First-principles data

DFT-PBEsol gives the (001) surface of Li2Cu2TiS4 (I-42m) (5.6 Å film) a computed band gap of 1.7 eV.
DFT-r2SCAN gives Al₃NiNb₂ (R3̄m) a density of states within about 0.4 eV of the Fermi level of 0.582 states/eV per atom.
WC predicts that O-site N (NO) (4-fold site) in SnBi₂CaO₆ (R3) (on 1 of 18 sublattice sites) has a net spin moment of the cell of 1 μB and a largest spin moment on one atom of 0.629 μB.
DFT-HSE06 gives a nanosheet of InSiTeS₂ a mean distance to the nearest neighbour of 2.313 Å, a height between the outermost atoms of 3.928 Å, a lattice constant a of 6.435 Å, a lattice constant b of 11.39 Å, a mean distance from Te to its nearest neighbour of 2.501 Å and a mean distance from S to its nearest neighbour of 2.131 Å.